Task: estimate the r2SCAN result for Te segregated to a substitutional site at the Σ5 (210)[001] STGB in fcc Cu (one tellurium atom for every 0.14 nm² of grain boundary, elongated normal to it at 0 K with transverse dimensions constrained, 30-site bicrystal of least width 3.6 Å, boundaries separated by 12 Å, strain based on the clean bicrystal's length, positive values tensile) (remark: a rearranged structure's, as it has already given way in part).
Answer: normal stress (at 15% strain) 5.6 GPa, normal stress (at 18% strain) 7.6 GPa, normal stress (at 19.5% strain) 8.9 GPa and normal stress (at 20.25% strain) 9.4 GPa

Task: estimate the r2SCAN result for interstitial C at the Σ3 (111)[1-10] symmetric tilt grain boundary in bcc Mo (one C atom per 0.17 nm² of boundary, pulled along its normal at 0 K with the lateral lattice held, 30-site bicrystal 4.5 Å across at its narrowest with boundaries 14 Å apart, strain counted from the clean bicrystal's length, tension positive) (remark: not fully relaxed; a rearranged structure's, as it has already given way in part).
Answer: normal stress (at 26.25% strain) 26.5 GPa and normal stress (at 27% strain) 25.2 GPa